Computed values

[PET-MAD-S 1.6 (machine-learned potential)] Pd3Au7 in C2/m, neutral Au-on-Pd antisite (next to 10 Au and 2 Pd), 30-atom cell, Au-rich: defect formation energy = -0.13 eV
[hybrid DFT (HSE06)] MgZnSe2 in Cm, neutral vacancy on the selenium sublattice (next to 4 Zn), biaxial ε∥ = +0.8% in (10-10) ({211} in cubic indices), 32 atoms/cell, μi from the pure elements (remark: doubtful: it includes the strain energy of another functional's geometry): defect formation energy = 3.84 eV
[r2SCAN+SOC] TiTaMo2Co12 in P-6m2, neutral Ta-on-Mo antisite, 48-atom cell, from the pure elements (remark: doubtful: it includes the strain energy of another functional's geometry): defect formation energy = -0.81 eV
[PET-MAD-S 1.6 (machine-learned potential)] Ti2MnPt2PdAl2 in P-4m2, neutral aluminum on the titanium site, 32-atom supercell, elemental reference states (remark: doubtful: it relaxed to a cell whose proportions differ from the given one's by over 8%): defect formation energy = 0.10 eV
[DFT (r2SCAN)] PdZrMoSe6 in Cm, neutral native palladium interstitial, 27-atom supercell, elemental reference states (remark: doubtful: it includes the strain energy of another functional's geometry): defect formation energy = -0.01 eV
[DFT (r2SCAN)] Sc2InN3 in C2/c, neutral In-on-Sc antisite (site 2 of 2), 36-atom cell, from the pure elements: defect formation energy = 4.64 eV
[PET-MAD-S 1.6 (machine-learned potential)] Sc3AsTe3 in P2_1/m, neutral vacancy on the arsenic sublattice, 28-atom supercell, elemental reference states: defect formation energy = 4.17 eV
[DFT (r2SCAN)] Sr14CaMg in P4/mmm, neutral vacancy on the strontium sublattice (site 5 of 5), 32-atom supercell, elemental reference states: defect formation energy = 1.03 eV
[DFT (r2SCAN)] NbCo3Ni3Al in Amm2, neutral Ni-on-Al antisite, 32-atom cell, from the pure elements (remark: doubtful: it includes the strain energy of another functional's geometry): defect formation energy = 1.38 eV
[r2SCAN+D3(BJ)] Rb2NaNbOF5 in I4mm, neutral vacancy on the fluorine sublattice (2-fold site), 30-atom supercell, elemental reference states: defect formation energy = 7.10 eV
[DFT (PBEsol)] Pt3Pd2Zn4 in P-3m1, neutral vacancy on the zinc sublattice (next to 3 Pd, 4 Pt and 1 Zn), 36-atom supercell, elemental reference states: defect formation energy = 1.97 eV
[r2SCAN+SOC] La2Pt4GeSi3 in P-4m2, neutral vacancy on the silicon sublattice (5-fold site), 30-atom supercell, elemental reference states (remark: doubtful: it includes the strain energy of another functional's geometry): defect formation energy = 2.55 eV
[PET-OMat-S (machine-learned potential)] Y2CrAgC in P4/mmm, neutral Ag vacancy, 30-atom cell, from the pure elements: defect formation energy = 1.47 eV
[PET-OMat-S (machine-learned potential)] In4Al4P3As5 in Cm, neutral arsenic on the aluminum site (next to 1 As and 3 P), 32-atom supercell, elemental reference states: defect formation energy = 2.17 eV
[hybrid DFT (HSE06)] Mg4Zn4S5Se3 in P3m1, neutral vacancy on the zinc sublattice (site 1 of 4), 48-atom supercell, elemental reference states (remark: doubtful: it includes the strain energy of another functional's geometry): defect formation energy = 5.23 eV
[SCAN] Mg4IrPdGe2 in P-6m2, neutral vacancy on the palladium sublattice, 32-atom supercell, elemental reference states (remark: doubtful: it includes the strain energy of another functional's geometry): defect formation energy = 3.32 eV